Within r2SCAN ΔSCF, an O atom (neighbours Zn at 1.91 Å (which has 4 O), Zn at 1.93 Å (4 O), In at 2.15 Å (4 O); 3.33 Å from the defect) at an O vacancy holding one H (charge -1; as H on metal; the missing O was bonded to 3 In and 1 Zn; nearest metals In at 1.6 Å, In at 2.0 Å, Zn at 2.3 Å, In at 2.7 Å and In at 3.6 Å) in amorphous In-Zn mixed oxide with a molar In-to-Zn ratio of 1:3 (remark: not checked against measurements; a learned potential made the glass; it may ionize in a larger cell; metals trap two of the electrons, and in HSE06 such forms are almost never as stable as charge +1; without the cell's charged background, about 0.2 eV higher per unit of positive charge) is found to have a core-level O 1s binding-energy shift (relative to its element's mean in the defect-free film) of -1.40 eV.